Crystal & System & Functional & Remark & Result \\
\hline
bare Cu(111) & reaction Ru(EtCp)2 → C14H17Ru* + H* (by C-H scission; Ru(EtCp)2 = bis(ethylcyclopentadienyl)ruthenium) at a full inhibitor layer of p-toluidine (bound by toluidine → C7H8N* + ½ H2; 4.0 per nm²), less one molecule per cell,, 1.48 nm² cell & optB88-vdW//r²SCAN+rVV10 & not checked against measurements; the inhibitors move aside, over an unknown barrier & reaction energy (from the separated reactants to the adsorbed products) -0.38 eV \\
methylated amorphous SiO2 (a model of SiOCH), with 2.8 Si-CH3 and 1.4 OH per nm², carrying the product of Mo(CO)6 → Mo(CO)5* + CO & reaction Mo(CO)5* + H2 → Mo(CO)4(H2)* + CO, 1.45 nm² cell, gas at 10 Pa & transition-state theory on ωB97M-V//r²SCAN+rVV10 & not checked against measurements; one patch of a glass that a learned potential made; the ligand could probably leave far faster unaided; the slab may have a lower form & log10 of the rate constant of the reaction from the adsorbed state in s⁻¹ (250 °C) 2.1 \\
amorphous HfO₂ with 6.7 OH/nm² & MoCl5 adsorbed on a full inhibitor layer of trimethoxy(propyl)silane (bound by Si(nPr)(OMe)3 + H* → SiC5H13O2* + CH4O; 2.5 per nm²), slab cell with a surface area of 1.19 nm² & transition-state theory on HSE06-D3(BJ)//r²SCAN+rVV10 & not checked against measurements; its electronic state is in doubt; one patch of a glass that a learned potential made; with estimated vibrations & log10 of the rate constant of molecular desorption in s⁻¹ (250 °C) 12.3 \\
bare Ru(0001) slab & RuO4 adsorbed on a full inhibitor layer of butyltrihydroxysilane (bound by Si(nBu)(OH)3 → SiC4H11O3* + ½ H2; 5.1 per nm²), less one molecule per cell,, slab cell with a surface area of 1.57 nm² & rev-vdW-DF2//r²SCAN+rVV10 & not checked against measurements; the adsorbed precursor is ionized, so this holds only at about one per cell; the reference layer relaxed to a lower form & molecular adsorption energy (negative if bound) -1.01 eV \\
W(110)-(2×1)-O (0.5 ML, threefold hollow sites) & reaction C3H9Si* → CH3* + C2H6Si* at a full inhibitor layer of (dimethylamino)trimethylsilane (bound by SiMe3(NMe2) → SiC3H9* + C2H6N*; 1.2 per nm²), slab cell with a surface area of 1.70 nm² & transition-state theory on r²SCAN+rVV10 & this method missed its lab check on layers' densities and losses; with estimated vibrations & Arrhenius activation energy of the forward reaction (250 °C) 1.85 eV; log10 of the prefactor of the forward reaction in s⁻¹ (250 °C) 12.9; log10 of the rate constant of the forward reaction in s⁻¹ (250 °C) -4.9; log10 of the forward rate per site in s⁻¹, ignoring the reverse reaction (250 °C) -4.9 \\
TiN(111), with a full layer of O in the places of the next N, and H on one O in three, carrying the product of O-H* + CoCp(CO)2 → O-Co(CO)2* + CpH & reaction Co(CO)2* + H2 → Co(CO)(H2)* + CO, slab cell with a surface area of 0.93 nm² & r²SCAN+rVV10 & the precursor's own reaction is doubtful & Bader charge of the reacting Co atom at the transition state 0.83 e; Bader charge of the reacting C atom at the transition state 1.13 e \\
amorphous-like RuO₂ layer on Ru(0001) with 3.8 surface OH per nm² (modelling Ru's native oxide) & reaction RuCp2 → C10H9Ru* + H* (by C-H scission; RuCp2 = bis(cyclopentadienyl)ruthenium), 1.57 nm² surface unit cell, gas-phase pressure of 10 Pa & transition-state theory on rev-vdW-DF2//r²SCAN+rVV10 & this method missed its lab check on sticking probabilities; a higher saddle may lie on the way; a lower path may exist; its electronic state is in doubt; one patch of a glass that a learned potential made; with estimated vibrations & log10 of the rate constant of the reaction from the adsorbed state in s⁻¹ (250 °C) -5.5 \\
amorphous Al2O3 with 7.2 OH per nm² & reaction [C2H3O2]* + MoO2(acac)2 → acac* + [C2H3O2]MoO2(acac)* (MoO2(acac)2 = bis(acetylacetonato)dioxomolybdenum) at a full inhibitor layer of acetic acid (bound by AcOH + OH* → C2H3O2* + H2O; 5.4 per nm²), 1.11 nm² cell, gas at 10 Pa & transition-state theory on r²SCAN+rVV10 & not checked against measurements; a higher saddle may lie on the way; crowded by its periodic images; from a constrained structure, not a true saddle; one patch of a glass that a learned potential made; the product can fall back, so it assumes a further step that takes 1 s; the reference layer relaxed to a lower form; the slab has a lower form; with estimated vibrations & log10 of the net rate per site in s⁻¹, ignoring competing reactions (150 °C) -26.2; log10 of the net rate per site in s⁻¹, ignoring competing reactions (250 °C) -22.1; log10 of the net rate per site in s⁻¹, ignoring competing reactions (350 °C) -20.7 \\
amorphous Si3N4 with 4.3 NH2 and 4.3 NH per nm² & reaction N-H* + Y(MeCp)3 → N-Y(MeCp)2* + MeCpH (Y(MeCp)3 = tris(methylcyclopentadienyl)yttrium), 1.16 nm² cell & ωB97M-V//r²SCAN+rVV10 & not checked against measurements; its edge-sharing tetrahedra may be unusually reactive; one patch of a glass that a learned potential made; the reference surface relaxed to a lower form; the slab has a lower form & reaction energy (from the separated reactants to the adsorbed products) -0.91 eV; reaction energy (from the separated reactants to the separated products) -0.02 eV; reaction energy (from the separated reactants to the separated products, with the surface annealed) -0.15 eV; desorption energy of the gaseous product 0.89 eV \\
hydroxylated (0001) surface of wurtzite ZnO with 5.6 bridging OH groups per nm² & bis(ethylcyclopentadienyl)ruthenium adsorbed on a full inhibitor layer of butanethiol (bound by BuSH + OH* → C4H9S* + H2O; 5.5 per nm²), slab cell with a surface area of 1.44 nm² & rev-vdW-DF2//r²SCAN+rVV10 & not checked against measurements; the polar slab has an unscreened field & molecular adsorption energy (negative if bound) -0.42 eV \\
Si₀.₅Ge₀.₅(100) whose mixed Si-Ge dimers bear OH on Si and H on Ge, on alternating sides of the row & MoO2Cl2 adsorbed on a full inhibitor layer of (dimethylamino)trimethylsilane (bound by SiMe3(NMe2) + H* → SiC3H9* + C2H7N; 3.3 per nm²), less one molecule per cell,, slab cell with a surface area of 1.22 nm² & transition-state theory on rev-vdW-DF2//r²SCAN+rVV10 & not checked against measurements; one random arrangement of the alloy; with estimated vibrations & Arrhenius activation energy of molecular desorption (400 °C) 0.64 eV; log10 of the rate constant of molecular desorption in s⁻¹ (250 °C) 11.7; log10 of the rate constant of molecular desorption in s⁻¹ (400 °C) 13.1 \\
bare Mo(110) slab & reaction [C2H5S]* + Mo(CO)6 → [C2H5S]Mo(CO)5* + CO at a full inhibitor layer of ethanethiol (bound by EtSH → C2H5S* + ½ H2; 5.9 per nm²), less one molecule per cell,, 1.54 nm² surface unit cell, gas-phase pressure of 10 Pa & transition-state theory on rev-vdW-DF2//r²SCAN+rVV10 & not checked against measurements; from a constrained structure, not a true saddle; with estimated vibrations & log10 of the rate constant of the reaction from the adsorbed state in s⁻¹ (250 °C) -0.2; log10 of the reaction probability per collision (250 °C) -17.0 \\
(OH + H)/Si(100)-(2×1) (1 OH and 1 H per dimer, all OH on the same side of the row) & reaction Si-H* + RuCp2 → Si-Ru(C5H5)* + CpH (with further changes of bonds; RuCp2 = bis(cyclopentadienyl)ruthenium), slab cell with a surface area of 1.18 nm² & HSE06-D3(BJ)//r²SCAN+rVV10 & not checked against measurements; other bonds change too & reaction energy (from the separated reactants to the separated products) 0.67 eV \\
wurtzite CoO(0001) with 5.7 bridging OH per nm² (a model of cobalt's native oxide) & reaction C4H9O3P* + H* → C4H10 + O3P* at a full inhibitor layer of butylphosphonic acid (bound by BuPO3H2 → PC4H10O3* + H*; 2.8 per nm²), 1.40 nm² cell & r²SCAN+rVV10 & other bonds change too & Bader charge of the reacting O atom at the transition state -1.21 e; Bader charge of the reacting C atom at the transition state -0.35 e; Bader charge of the reacting P atom at the transition state 3.54 e; Bader charge of the reacting H atom at the transition state 0.27 e \\
amorphous WO3 with 4.1 OH per nm² (a model of tungsten's native oxide) & tricarbonyl(1,3-cyclohexadiene)ruthenium adsorbed, 1.46 nm² cell & r²SCAN+rVV10 & not checked against measurements; one patch of a glass that a learned potential made & molecular adsorption energy (negative if bound) -0.80 eV \\